- orthorhombic Ti4CN3 (Cmmm), (001) biaxial strain, ε = +1%: GFN1-xTB (tight binding) V/N 9.5 A^3/atom
- tetragonal CaCoO2 (P4/mmm): PBEsol V/N 11.2 A^3/atom
- cubic MgAg2In (Fm-3m), ε_[111] = -4.5%, uniaxial: PBE (remark: doubtful: the k-mesh, or the interpolation on it, may be too coarse) DOS within ~0.2 eV of EF 0.216 states/eV per atom, average vF 13.39 10⁵ m/s
- orthorhombic KNbO3, starting from the Amm2 structure: PBEsol (remark: doubtful) average nearest-neighbor distance 2.060 Å, minimum nearest-neighbour distance for Nb 1.865 Å